r2SCAN+rVV10 predicts that a pseudomorphic Au overlayer on Zn(0001) has a misfit strain ε_m of the film, referenced to its own fcc (111) (tensile positive) of -10.5 %.
r2SCAN+rVV10 gives a pseudomorphic Os overlayer on Rh(100) a biaxial misfit strain relative to fcc (100) at equal atomic volume (tensile positive) of -0.8 %.